DFT results

crystal; symmetry; case; functional; remark; result
MgCdSn2O4; Pmm2; -; r2SCAN+D3(BJ); -; "onset of strong absorption (10 per μm) 1.579 eV; reflectance at 589 nm 26.00 %; refractive index at 589 nm 2.674; extinction coefficient at 589 nm 0.977; refractive index at 193 nm 1.708; extinction coefficient at 193 nm 1.188"
tetragonal InTl₂Br₄Cl; #107; -; r2SCAN; -; volume 36.3 Å³ per atom
Nb2GeSe2; R-3m; -3.6% uniaxial strain along [1-100]; OFR2; doubtful: the average over energy may be far from the value at the Fermi level itself, and can even change the other way; density of states within about 0.2 eV of the Fermi level 0.554 states/eV per atom
Mn2Co3Si; Cmmm; -3% biaxial strain in the (001) plane; PBEsol; -; "density of states within about 0.4 eV of the Fermi level 0.645 states/eV per atom; spin polarisation near the Fermi level 47.84 %; largest spin moment on one atom 2.862 μB; energy relative to the unstrained cell 20.27 meV/atom; mean in-plane stress, positive in tension -9.771 GPa"
cubic GaLi₃N₂; #206; biaxially strained by -3% in the (110) plane; HSE06; -; electron effective mass 0.37 electron masses
monoclinic AgScBaSe₃; #11; -; LAK; -; calculated smallest direct gap 1.176 eV
tetragonal Cu₃Zr₄; #139; -; PBEsol; -; calculated band gap 0.00 eV
monoclinic InLaSr₂Te₄; #10; -; PBEsol; -; volume 35.4 Å³ per atom